Simulation summary

HSE03 gives a nanosheet of GeSb$_2$S$_4$ a computed smallest valence-to-conduction band gap at the same k-point of 0.562 eV.
PBE+D3(BJ) gives PbLi$_2$GeS$_4$ (I-4, #82) a computed smallest valence-to-conduction band gap at the same k-point of 1.657 eV.
DFT-PBE gives AlScLa$_2$O$_6$ (R-3, #148) (+0.5% uniaxial strain along [1-100]) a computed smallest valence-to-conduction band gap at the same k-point of 4.276 eV.
HSE06@PBE gives AlBN$_2$ (P-3m1, #164) (at 4.5 GPa) a computed smallest valence-to-conduction band gap at the same k-point of 2.961 eV.
DFT-PBEsol gives YAl2InN4 (Cmmm) a computed smallest valence-to-conduction band gap at the same k-point of 1.255 eV.
HSE06@PBE predicts that spinel CdLu$_2$Se$_4$ (+0.5% biaxial strain in the (110) plane) has a computed smallest valence-to-conduction band gap at the same k-point of 1.448 eV.
PBEsol+D3(BJ) gives a sheet of In3Se2S a computed smallest valence-to-conduction band gap at the same k-point of 1.608 eV.
Experiment gives ZrO2 (tetragonal, P42/nmc) a smallest direct gap of 5.87 eV (film, nanostructure, 5 nm layers in Al2O3 nanolaminate, Al2O3 absorption subtracted, optical transmission and reflection). GW (G0W0@PBE) predicts that ZrO$_2$ (P4$_2$/nmc, #137) (+4.5% shear strain between [001] and [100]) has a computed smallest valence-to-conduction band gap at the same k-point of 5.610 eV.
DFT-PBE gives NaLaPb2O6 (I-42m) (on the lattice of NaLaSn2O6) a computed smallest valence-to-conduction band gap at the same k-point of 0.418 eV.
hybrid DFT (HSE06) predicts that GaCuCl$_4$ (Cmmm, #65) has a computed smallest valence-to-conduction band gap at the same k-point of 1.567 eV.
PBE+D3(BJ) predicts that Hf$_4$S$_5$Se$_3$ (P3m1, #156) has a computed smallest valence-to-conduction band gap at the same k-point of 0.980 eV.
Experiment gives La2O3 (C-form, Ia-3) an optical gap of 5.6 eV (film, onset of strong absorption, UV absorption edge). DFT (r2SCAN) gives hexagonal La$_2$O$_3$ (P-3m1, #164) (-1.6% biaxial strain in the (0001) plane) a computed smallest valence-to-conduction band gap at the same k-point of 4.359 eV.